DFT results

ZnLa₄ (No. 139) by DFT (r2SCAN) -> L* 84, colour parameter a* 0.00, b* -3, chroma C* 3
Zn₃RhCa₃ (No. 12) by DFT (r2SCAN) -> L* 82, colour parameter a* 0.00, b* 3, chroma C* 3
NaCl-type PaAs by DFT (r2SCAN) -> L* 59, colour parameter a* 4, b* -16, chroma C* 17
Pt₅Rh₇ (No. 12) by DFT (r2SCAN) -> L* 92, colour parameter a* 0.00, b* 3, chroma C* 3
In₃Sc₅ (No. 193) by DFT (r2SCAN) -> L* 74, colour parameter a* 7, b* 7, chroma C* 10
Hf₅S₈ (No. 12) by DFT (r2SCAN) -> L* 48, colour parameter a* 18, b* -10, chroma C* 20
Ga₂InAu₃ (No. 11) by DFT (r2SCAN) -> L* 88, colour parameter a* 1, b* 0.00, chroma C* 1
Mo₂AsP (No. 44) by DFT (r2SCAN) -> L* 76, colour parameter a* 2, b* 0.00, chroma C* 2
In₁₂La₃Ca (No. 123) by DFT (r2SCAN) -> L* 90, colour parameter a* -2, b* 4, chroma C* 4
FeSi-type CrSi by DFT (r2SCAN) -> L* 75, colour parameter a* 0.00, b* 0.00, chroma C* 0.00
Ti4CBi2N (P-3m1) by DFT (r2SCAN) -> L* 78, colour parameter a* 0.00, b* 5, chroma C* 5
IrRh₃Ca₂ (No. 194) by DFT (r2SCAN) -> L* 81, colour parameter a* 1, b* 2, chroma C* 3